{"formula": "WSnS4", "sg": "Pmmn", "case": "sheet, 3 layers", "xc": "vdW-DF3-opt1", "workfunction [eV]": 6.1}
{"formula": "Nb₂W₂Mo(110)", "sg": "#42", "case": "5.2 Å film", "xc": "r2SCAN+SOC", "workfunction [eV]": 4.0}
{"formula": "La₂Rh₂Pd(100)", "sg": "#127", "case": "11.0 Å film", "xc": "PBEsol", "workfunction [eV]": 3.2}
{"formula": "TaMoSe₄", "sg": "#6", "case": "2D slab, 1 layer", "xc": "HSE06+D3(BJ)", "workfunction [eV]": 5.7}
{"formula": "HfCoGe₂(101)", "sg": "#129", "case": "10.4 Å film", "xc": "LDA", "workfunction [eV]": 5.0}
{"formula": "OsSbTe", "sg": "P21/c", "case": "(010) surface, 9.8 Å film", "xc": "r2SCAN", "workfunction [eV]": 4.6}
{"formula": "Au2GaTe3", "sg": "Cc", "case": "(010) surface, 6.6 Å film", "xc": "HSE06", "workfunction [eV]": 5.5}
{"formula": "PtSi₂(001)", "sg": "#58", "case": "12.5 Å film", "xc": "TM", "workfunction [eV]": 4.8}
{"formula": "ZrMoSi", "sg": "Pnma", "case": "(100) surface, 6.9 Å film", "xc": "HISS", "workfunction [eV]": 2.7}
{"formula": "SrIrZn2", "sg": "R-3m", "case": "(11-20) surface, 10.7 Å film", "xc": "r2SCAN+rVV10", "workfunction [eV]": 3.6}
{"formula": "Pt₂Ni₃(110)", "sg": "#139", "case": "7.6 Å film", "xc": "HSE06", "remark": "doubtful: the cells may be in different spin or electronic states, so their differences needn't come from the stated change", "workfunction [eV]": 4.8}
{"formula": "NbCo(101̄0)", "sg": "#194", "case": "8.6 Å film", "xc": "PBEsol", "workfunction [eV]": 4.4}
{"formula": "Hf2Zr3N4", "sg": "P-3m1", "case": "(10-10) surface, 11.1 Å film", "xc": "LDA", "workfunction [eV]": 3.3}
{"formula": "In2S2Se", "case": "Sb substituting for Se in a sheet, 25% Sb", "xc": "LAK", "remark": "doubtful", "workfunction [eV]": 6.2}
{"formula": "Ta₂CSb₂", "sg": "#166", "case": "2D slab, 3 layers", "xc": "MS-B86bl", "remark": "doubtful", "workfunction [eV]": 4.4}
{"formula": "TiV₃(100)", "sg": "#129", "case": "8.9 Å film", "xc": "BEEF-vdW", "workfunction [eV]": 3.7}
{"formula": "ScFeSi", "case": "(100) thin film, about 10 Å thick (on the ordered crystal's own axes), with Ni for the outermost Fe", "xc": "SOGGA", "workfunction [eV]": 4.1}
{"formula": "PdSbF₆(001)", "sg": "#225", "case": "8.3 Å film", "xc": "r2SCAN", "workfunction [eV]": 6.6}
{"formula": "NbRhAs₂(100)", "sg": "#62", "case": "8.5 Å film", "xc": "r2SCAN+SOC", "workfunction [eV]": 4.7}
{"formula": "Ca₃Ni₂Ga₄(010)", "sg": "#12", "case": "4.3 Å film", "xc": "r2SCAN", "workfunction [eV]": 2.9}
{"formula": "Ba₂TaS₂Se₂(100)", "sg": "#139", "case": "7.2 Å film", "xc": "rev-vdW-DF2", "workfunction [eV]": 3.3}
{"formula": "TaWMo", "case": "(100) thin film, about 13 Å thick, with Nb for the outermost Mo", "xc": "r2SCAN", "workfunction [eV]": 4.1}
{"formula": "Ca₃Mg₂In₂(010)", "sg": "#71", "case": "10.0 Å film", "xc": "mBEEF", "workfunction [eV]": 3.6}
{"formula": "Ti₄CuZn(110)", "sg": "#123", "case": "10.3 Å film", "xc": "optPBE-vdW", "workfunction [eV]": 4.2}